{"compound": "NaGdCu₂P₂ (0001) surface", "space_group": "P3̄m1", "method": "RPBE", "dissociation barrier of adsorbed NH₃ (RPBE) [eV]": 1.34, "DFT-RPBE NH₃ dissociation barrier starting from the gas-phase molecule [eV]": 0.89, "RPBE energy of NH₃ fragments coadsorbed on neighboring sites [eV]": 0.50, "ETS for NH₃ dissociation in RPBE [eV]": 0.89, "RPBE E_ads(NH₃, molecular) [eV]": -0.44}